Simulation summary

Compound; Symmetry; System; Functional; Remark; Result; measured
Nb3In; Pm-3n; Ta substituting for In, 1 in 8; DFT-r2SCAN; -; average DOS within approximately ±0.4 eV of the Fermi level 1.118 states/eV per atom; -
rhombohedral magnesium orthovanadate; R-3m; -; DD-r²SCANH; -; computed band gap E_g 5.88 eV; Mg3V2O8 (Cmce): optical gap 3.85 eV (fundamental absorption boundary, optical absorption)
tetragonal Zr2TaFe intermetallic; P4mm; (1 1 0) surface plane, 4.4 Å thick film; DFT-HSE06; -; electron work function 4.06 eV; -
orthorhombic SrCrMn2F8 (strontium chromium manganese fluoride); Cmmm; (1 0 0) surface plane, 3.5 Å thick film; r²SCAN+rVV10; not the ground state; surface energy σ 0.64 J/m²; -
Sc2Se3; C2/m; Cl substituting for Se (site 1 of 2), 1 in 18; DFT-PBEsol; doubtful; substitutional energy -0.69 eV; -
RbHgBr3; C2/m; (001) surface, 20.4 Å film; DFT (LDA); doubtful: it includes the strain energy of another functional's geometry; surface energy σ 0.10 J/m²; -
orthorhombic Ca3Zn4 intermetallic; Immm; -; DFT-HSE06; -; computed band gap E_g 0.00 eV; -
tetragonal HfTaNb intermetallic; I4mm; (1 0 0) surface plane, 8.4 Å thick film; DFT-HSE06; -; average DOS within approximately ±0.2 eV of the Fermi level 0.863 states/eV per atom; -
tetragonal ZrVGe (zirconium vanadium germanide); I4/mmm; (0 0 1) surface plane, 14.4 Å thick film; DFT-r2SCAN; -; "mean distance to the closest neighbouring atom 2.648 Å; slab thickness d between the centres of the outermost atoms 11.87 Å; shortest interatomic distance d_min 2.618 Å"; -
Cs2TcCl4I2; I4/mmm; neutral Cs vacancy, 36-atom cell; DFT-PBEsol; -; average DOS within approximately ±0.4 eV of the Fermi level 0.827 states/eV per atom; -
orthorhombic Sr3EuMg4Bi8 intermetallic; Amm2; -; HSEsol; doubtful: it includes the strain energy of another functional's geometry; EuMgBi2–SrMgBi2 mixing energy (I4/mmm endmembers as reference) -1.327 meV per atom; -
orthorhombic La2Pd3IrSn4 intermetallic; C222; -; r²SCAN+rVV10; -; average DOS within approximately ±0.4 eV of the Fermi level 0.552 states/eV per atom; -
monoclinic LuScMn2Fe2C4; C2; -; DFT-r2SCAN; -; "average DOS within approximately ±0.4 eV of the Fermi level 0.506 states/eV per atom; LuScMn4C4–LuScFe4C4 mixing energy (F222 endmembers as reference) -15.38 meV per atom"; -
rhombohedral MgHfSn2 intermetallic; R-3m; (11-20) surface plane, 8.3 Å thick film; DFT-HSE06; -; electron work function 3.85 eV; -
rhombohedral Y8Bi3SbTe4; R-3m; Se atom occupying a Te lattice site (SeTe) (site 1 of 2), substituted fraction x = 1/8; r²SCAN+D3(BJ); -; average DOS within approximately ±0.4 eV of the Fermi level 0.399 states/eV per atom; -
BaSi7P10; P1; Te substituting for P (site 3 of 10), 1 in 20; DFT-HSE06; -; "computed largest energy gap near the Fermi level 1.219 eV; computed highest occupied to lowest unoccupied eigenvalue gap 0.000 eV"; -
CdCl2-type cobaltous chloride; R-3m; nanosheet, layer count 3; DFT-r2SCAN; -; VBM depth below vacuum 6.80 eV; -
MgPb5SSe5; P2/m; As substituting for Se (next to 6 Pb), 1 in 10; DFT-HSE06; -; "computed largest energy gap near the Fermi level 0.469 eV; computed highest occupied to lowest unoccupied eigenvalue gap 0.000 eV"; -
ZrCoPt2 intermetallic; -; (100) slab, approximately 8 Å in thickness, {110}-oriented in the parent tetragonal frame, iridium in place of the outermost cobalt; DFT (LDA); -; magnetic moment 0.12 μB per atom; -
orthorhombic ordered Sr0.5Ca0.5Ag3; Pmm2; -; DFT-PBEsol; -; average DOS within approximately ±0.4 eV of the Fermi level 0.385 states/eV per atom; -
tetragonal Ba2CuTeO6; I4/mmm; Se atom occupying a Te lattice site (SeTe), substituted fraction x = 1/4; DFT-r2SCAN; -; "lattice parameter a 5.582 Å; c lattice constant 8.598 Å; average distance from the impurity site to the 6 nearest atoms 1.840 Å; change in average atomic volume -1.543 %"; -
tetragonal Ca2Pd2Bi intermetallic; P4/mbm; (1 0 0) surface plane, 3.9 Å thick film; DFT-HSE06; -; average DOS within approximately ±0.2 eV of the Fermi level 0.423 states/eV per atom; -
tetragonal RhPd4Ni4 intermetallic; I4/mmm; -; MACE-MPA-0 (machine-learned potential); -; ΔE_f 0.04 eV atom⁻¹; -
YbFe2; P63/mmc; (10-10) surface, 8.6 Å film; DFT-r2SCAN; 4f moments left out; magnetic moment 1.61 μB per atom; -
tetragonal Mg5RhAg intermetallic; P4/mmm; neutral native Ag interstitial (Ag_i), 28-atom simulation cell; mBEEF; -; average DOS within approximately ±0.4 eV of the Fermi level 0.392 states/eV per atom; -
Au3CuIn intermetallic; -; (100) slab, slab thickness of about 8 Å, indexed in the ordered cell, In atoms nearest the surface replaced with Ga; DFT-r2SCAN; -; average DOS within approximately ±0.2 eV of the Fermi level 0.303 states/eV per atom; -
VNi5; Cmmm; -; MEAM (force field); doubtful: it relaxed to a cell whose proportions differ from the given one's by over 8%; "Voigt–Reuss–Hill shear modulus 115.0 GPa; E_Hill 288.7 GPa; ν (Hill average) 0.255; polycrystalline longitudinal elastic wave velocity v_l 6.535 km/s; shear sound speed (polycrystalline) 3.749 km/s; Debye temperature Θ_D from the average sound velocity 547.0 K"; -
orthorhombic NbW3S6Se2; Imm2; Sb atom occupying a Se lattice site (SbSe), substituted fraction x = 1/4; r²SCAN+D3(BJ)-ATM+SOC; -; average DOS within approximately ±0.4 eV of the Fermi level 0.376 states/eV per atom; -
tetragonal Ta8Cr intermetallic; I4/mmm; -; DFT-PBEsol; -; "single-crystal elastic constant C33 311.1 GPa; single-crystal elastic constant C44 67.39 GPa; ν (Hill average) 0.353; polycrystalline longitudinal elastic wave velocity v_l 4.311 km/s; shear sound speed (polycrystalline) 2.054 km/s; Debye temperature Θ_D from the average sound velocity 267.7 K"; -
tetragonal Sc4ZrRu5 intermetallic; P4/mmm; (1 1 0) surface plane, 4.5 Å thick film; HISS; -; electron work function 3.84 eV; -
FeP4; C2221; (110) surface, 8.9 Å film; r²SCAN+rVV10; -; electron affinity 4.68 eV; -
InNiO3; R3c; -; DFT-r2SCAN; -; "lattice parameter a 5.208 Å; c lattice constant 13.44 Å; density 6.992 g/cm^3; mean distance to the closest neighbouring atom 1.977 Å; average nearest-neighbor distance around In (CN = 6) 2.186 Å"; -